DFT results

formula, symmetry, system, functional, density of states within about 0.2 eV of the Fermi level [states/eV per atom], energy relative to the unstrained cell [meV/atom], "mean in-plane stress, positive in tension [GPa]"
intermetallic WMnFeAl, No. 216, "+2% (001) biaxial strain, out-of-plane dimension fixed", DFT-r2SCAN, 0.144, 18.48, 11.51